Calculated properties

Calculations on MgZnPbSnS4 in P2/m, #10 with DFT (LDA) (remark: doubtful: it includes the strain energy of another functional's geometry) yield a mixing energy relative to Mg2PbSnS4 and Zn2PbSnS4 in the P2/m structure of 6.722 meV atom⁻¹.